DFT results

Task: estimate the r2SCAN result for a substitutional cobalt impurity at the silicon site (next to 2 C) in Si3C (P-4m2) (site fraction 1/24) (remark: doubtful: it includes the strain energy of another functional's geometry).
Answer: substitution energy E_sub -0.45 eV

Task: estimate the PW91 result for a substitutional gold impurity at the gallium site in SrGaAl2Si (P-3m1) (site fraction 1/8) (remark: doubtful: it includes the strain energy of another functional's geometry).
Answer: substitution energy E_sub -0.66 eV

Task: estimate the PBEsol result for a substitutional indium impurity at the tin site in Cu3Sn (P63/mmc) (site fraction 1/6).
Answer: substitution energy E_sub 0.08 eV

Task: estimate the PBE result for a substitutional tin impurity at the antimony site in ordered In0.5Al0.5P0.5Sb0.5 (R3m) (site fraction 1/7) (remark: doubtful: it includes the strain energy of another functional's geometry).
Answer: substitution energy E_sub 0.61 eV

Q: What does r2SCAN+D3(BJ) give for a substitutional phosphorus impurity at the sulfur site (site 1 of 2) in ordered MoS0.5Se1.25Te0.25 (P3m1) (site fraction 1/6)?
A: The substitution energy E_sub is 1.59 eV.

Task: estimate the optB86b-vdW result for a substitutional bismuth impurity at the germanium site (next to 1 C) in Ge3Si2C (Cm) (site fraction 1/18) (remark: doubtful: it includes the strain energy of another functional's geometry).
Answer: substitution energy E_sub 1.72 eV

Q: What does PBE give for a substitutional fluorine impurity at the hydrogen site in BaGa2H2 (P-3m1) (site fraction 1/12)?
A: The substitution energy E_sub is -3.85 eV.

Task: estimate the PBE result for a substitutional arsenic impurity at the oxygen site (3-fold site) in ZrGeO4 (F222) (+1.5% biaxial strain in the (110) plane (indexed on the ordered cell), 1 in 20) (remark: doubtful: it includes the strain energy of another functional's geometry).
Answer: substitution energy E_sub 6.12 eV